UZrC₂ [R3̄m, #166], point defect Clᵢ by r²SCAN => Cl-induced change in net cell magnetic moment (one atom added) 0.97 μB
chalcopyrite BeSnAs₂, (213)-oriented surface by r2SCAN+rVV10 (remark: may be polar) => surface energy γ 1.1 J/m²
SrZn₂P₂ [P3̄m1, #164] by derived from a search for surface states (r2SCAN) => surface band gap as a percentage of the bulk gap at the semi-local level 100 %
GdHCl₂ [P6₃/mmc, #194] by HSE06 => calculated E_g 5.3 eV